Within r²SCAN ΔSCF, C in an interstitial position in β-silicon nitride (charge +4, atom: N with 1 C at 1.33 Å and 2 Si at 1.77 Å, 1.3 Å from the defect) (remark: such values missed their lab check; less sure, as charge may have moved towards the hole) is found to have a N 1s core-level shift relative to the same site in the perfect crystal of 4.17 eV, a ΔEB(N 1s) relative to the perfect-crystal N site average of 4.27 eV and a screening contribution to the N 1s binding-energy shift with respect to the corresponding site in the pristine crystal of -0.25 eV. An N atom (in a molecule with no bond to the surface; bonded to 2 C and Ta; accepting an H bond from O) of intact adsorbed Ta(NMe2)5 on am-SiO₂ with a surface OH concentration of 4.1 per nm² (coverage 0.69 per nm²) was studied in PBEsol ΔSCF on r²SCAN+rVV10 geometries (remark: not checked against measurements; one small patch, and a learned potential made the glass; the surface is metastable, as it has a lower form; at best metastable, as a reacted form is lower), where its core-level N 1s binding-energy shift (relative to N bonded to 2 C and Ta in gaseous Ta(NMe2)5, 1.45, 1.45 and 1.98 Å from its heavy neighbours) equals 0.34 eV. Within HSE06 ΔSCF on r²SCAN+rVV10 geometries, an N atom (bonded to 2 H and C, and to Hf of the surface; donating an H bond to O) of intact adsorbed aniline on pristine monoclinic HfO₂(-111) (coverage 0.76 per nm²) (remark: not checked against measurements) is found to have a N 1s XPS chemical shift vs. N bonded to 2 H and C in gas-phase aniline (C6H5NH2) of 0.19 eV.